Calculated properties

| Compound | Case | Theory | Remark | Saddle-point energy relative to the separated reactants [eV] | Reverse barrier from the adsorbed products [eV] |
|---|---|---|---|---|---|
| α-cristobalite SiO2(101) with 4.9 single Si-OH groups per nm² | reaction O-Sn(NMe2)3* + OH → O-Sn(NMe2)2(NMeCH2)* + H2O (hydrogen abstraction by a radical; following O-H* + Sn(NMe2)4 → O-Sn(NMe2)3* + HNMe2; the grafted Sn is bonded to one O of the surface), 1.63 nm² supercell | rev-vdW-DF2//r2SCAN+rVV10 | not checked against measurements; depends on whether the radical takes a hydrogen bond | -1.65 | 0.25 |